First-principles data

gaseous TiF4(CO)⁻, doublet, in loosely held pieces, anion of: carbonyltetrafluorotitanium / ωB97X-D3(BJ) / charge on the Ti atom from Hirshfeld population analysis (HPA) 0.47 e / Hirshfeld charge per F atom -0.35 e / Ti Hirshfeld spin population 0.91 / integrated spin density on each F atom (Hirshfeld partitioning) 0.02